DFT results

Task: estimate the DFT (LDA) result for the (11-20) surface of Ga2NAs (R3m) (3.6 Å film).
Answer: electron affinity 3.54 eV

Task: estimate the PBE+D3(BJ) result for NbWSe4 (Pmn21).
Answer: volume 20.5 Å³/atom

Q: What does DFT-PBE give for a neutral vacancy on the S sublattice (next to 3 Al and 1 Cu) in CuAl5S8 thiospinel (28-atom simulation cell, with respect to the elemental phases)?
A: The defect formation energy is 3.73 eV.

Q: What does DFT (r2SCAN) give for a (1 1 0)-oriented surface of zinc-blende AlN (slab thickness = 20.1 Å)?
A: The ionization energy is 5.83 eV.
Experimentally, AlN (P63mc) has an ionisation energy of 9.5 eV (air-exposed epitaxial film, unchanged after sputter and anneal, synchrotron ARUPS).

Task: estimate the DFT-PBEsol result for the (11-20) surface of wurtzite MgSe (P63mc) (10.5 Å film).
Answer: surface energy 0.47 J/m2

Q: What does DFT-PBEsol give for an In atom occupying a Si lattice site (site 1 of 4) in orthorhombic Si6C5Ge (Pmm2) (sublattice concentration 1/24)?
A: The substitution energy is 1.93 eV.

Task: estimate the DFT (LDA) result for an atomically thin sheet of tungstenite (WS2) (P6_3/mmc) (layer count 2).
Answer: cleavage energy 0.20 J/m2

Task: estimate the hybrid DFT (HSE06) result for an atomically thin sheet of monoclinic As2Se3 (C2/m) (1L nanosheet).
Answer: calculated smallest direct gap 1.384 eV
Measurements on bulk As2Se3 (phase not stated) find a smallest direct gap of 2.2 eV (single crystal, optical absorption and photoconduction).

Q: What does DFT-PBE give for rhombohedral TaAl (R-3m)?
A: The lattice constant a is 2.922 Å and the lattice constant c is 14.08 Å.

Task: estimate the HSE06@PBE result for As substituting for S in orthorhombic SiS2 (Ibam) (1 in 24) (remark: doubtful).
Answer: calculated widest gap near the Fermi level 1.690 eV

Task: estimate the DFT-PBE result for a (0 1 0)-oriented surface of orthorhombic Li2AgCl3 (Immm) (slab thickness = 7.9 Å).
Answer: calculated band gap 3.00 eV

Task: estimate the DFT (r2SCAN) result for cubic Y4CaCdSe8 (F-43m).
Answer: calculated band gap 1.75 eV

Task: estimate the WC result for a (11-20)-oriented surface of trigonal MgZnO2 (P3m1) (slab thickness = 9.9 Å).
Answer: electron affinity 3.46 eV

Q: What does DFT-PBE give for a (0 0 1)-oriented surface of monoclinic ZnSnO3 (C2/m) (slab thickness = 7.7 Å)?
A: The mean distance to the nearest neighbour is 1.977 Å, the distance between the film's outermost nuclei is 6.857 Å and the shortest distance between two atoms is 1.897 Å.

Task: estimate the DFT-PBE result for rhombohedral Mg2Zn3O5 (R3m).
Answer: lattice constant a 3.269 Å and lattice constant c 39.93 Å

Task: estimate the DFT-PBEsol result for rhombohedral Cd3Hg2Se2Te3 (R3m).
Answer: calculated gap between filled and empty levels 0.000 eV